First-principles data

At the r2SCAN level, a Zn atom (neighbours O at 1.90, 2.03 and 2.06 Å; nearest metal Zn at 2.61 Å; 2.2 Å from the defect) at an O vacancy (charge +1; the missing O was bonded to 1 In, 1 Ga and 1 Zn; nearest metals In at 2.1 Å, Zn at 2.2 Å, Ga at 2.5 Å, Zn at 3.4 Å and Zn at 3.5 Å) in amorphous 2:1:2 indium-gallium-zinc oxide (remark: not checked against measurements; a learned potential made the glass; it may ionize in a larger cell; the isotropic part lacks core polarization; this form is never the stable one in HSE06) shows an isotropic ⁶⁷Zn hyperfine coupling of 148 MHz, a principal ⁶⁷Zn hyperfine value (smallest in size) of 141 MHz, a principal ⁶⁷Zn hyperfine value (middle in size) of 142 MHz and a principal ⁶⁷Zn hyperfine value (largest in size) of 162 MHz.